First-principles data

Calculations on polar orthorhombic HfO2 (space group 29) with cation-site Ca at 9.38% and compensating O vacancies on 4.69% of the O sublattice (zero stress, one Hf29Ca3O61 special quasirandom structure (SQS)) with r2SCAN+rVV10 (remark: not checked against measurements; the polar phase is strongly distorted; a more distorted form of the stress-free polar phase is lower) yield a mean optical permittivity of 4.54. Calculations on aqueous Si(SiH3)3-Br (before any attack on the bond shown by the dash) with ωB97M-V/SMD//B3LYP-D4 yield a Si-Br Wiberg bond order (bond to the leaving group) of 0.86, an intrinsic atomic orbital charge on the central Si of 0.14 e, an intrinsic atomic orbital charge on the leaving Br of -0.32 e, a HOMO energy of -9.547 eV and a LUMO energy (may be a diffuse state) of 0.407 eV. Calculations on the reaction HI* → H* + I* on Al/Ni-terminated NiAl(110) precovered with 4.3 I per nm² (surface cell area 0.94 nm²) with rev-vdW-DF2 (remark: not checked against measurements) yield a reaction energy (each species adsorbed separately) of -1.09 eV. With CCSD(T)//ωB97X-D3(BJ), we obtain for the gas-phase dissociation GeMe2Et → GeMeEt + CH3 (remark: not checked against measurements) a bond dissociation energy at 0 K of 2.06 eV. With harmonic transition-state theory on RPBE//rev-vdW-DF2, we obtain for the dissociation of adsorbed CH3C(CH2)CH3 into adsorbed CH3C(CH)CH3 and H on W(110) a log10 of the forward rate constant in s⁻¹ (200 °C) of 9.5, a log10 of the forward rate constant in s⁻¹ (300 °C) of 10.2, a log10 of the forward rate constant in s⁻¹ (400 °C) of 10.7, a log10 of the backward rate constant in s⁻¹ (300 °C, per site at unit coverages) of 5.1 and a log10 of the reaction probability per collision from the gas (300 °C) of -3.0. Calculations on oxygen at the Σ7 (321)[-111] symmetric tilt grain boundary in fcc iridium (solute at the most compressed Ir site of the GB, 1 atom per 0.83 nm²) with r2SCAN (remark: this method missed its lab check; the solute relaxes over 1 Å off that site) yield a segregation energy from a substitutional site in bulk Ir (negative if bound) of -0.09 eV. With ωB97X-D3(BJ), we obtain for gaseous MoH(NH2)Cp2 a dipole moment of 2.04 D. Calculations on interstitial Fe in wurtzite AlN in P63mc (charge +1, 3 unpaired electrons, no free-carrier scattering, averaged over directions) with HSE06 (partly with r2SCAN force constants) + T-matrix and Boltzmann transport (remark: the same calculation in r2SCAN missed its lab check on dopants that give free carriers; the defect's scattering is probably a little low; leaves out scattering by the defect's spin or reorientation) yield a lattice thermal conductivity at 300 K (1e17 defects/cm³) of 339 W/(m K), a lattice thermal conductivity at 300 K (1e18 defects/cm³) of 332 W/(m K), a lattice thermal conductivity at 300 K (1e19 defects/cm³) of 282 W/(m K), a lattice thermal conductivity at 300 K (1e20 defects/cm³) of 151 W/(m K) and a lattice thermal conductivity at 300 K (1e21 defects/cm³) of 51.8 W/(m K). Calculations on a surface O atom (bonded to Si, and to Hf of the adsorbate; 0.1 Å above the adsorbate-free surface's top heavy atom) beside reacted HfCp2Me2 (split into C11H13Hf (on O) and CH3 (on Si)) on dried amorphous SiO2, with strained, exposed Si and 1.4 free OH per nm² (coverage 0.69 per nm²) with r2SCAN on r2SCAN+rVV10 geometries (remark: one small patch, and a learned potential made the glass; the surface is metastable, as it has a lower form; other products may be lower) yield a Bader charge of O (ground state) of -1.46 e and a Bader charge of O (with the core hole, counting its charge) of -0.83 e. With PBE0-D3(BJ)//ωB97X-D3(BJ), we obtain for gaseous GaCl2(NEt2) (name: dichloro(diethylamido)gallium) (remark: not checked against measurements) an adiabatic ionization energy of 7.93 eV, an adiabatic electron affinity of 1.19 eV and an anion vertical detachment energy of 2.29 eV. With r2SCAN+rVV10, we obtain for perovskite CaHfO3 ((111) film at -2% biaxial strain, space group P21/c) (remark: not checked against measurements) an effective coordination number of Hf of 6, a largest displacement of Hf from its ideal site of 0.00 Å and a largest displacement of O from its ideal site of 0.64 Å. Calculations on a free pair of neutral calcium and germanium atoms (lowest-lying state found, measured from the free-atom dissociation limit) with scalar-relativistic Hartree-Fock (remark: not checked against measurements) yield an interaction energy (1.1 Å apart) of 75.11 eV, an interaction energy (1.2 Å apart) of 50.73 eV, an interaction energy (1.3 Å apart) of 34.70 eV, an interaction energy (1.4 Å apart) of 24.21 eV, an interaction energy (1.5 Å apart) of 17.28 eV and an interaction energy (1.6 Å apart) of 12.62 eV.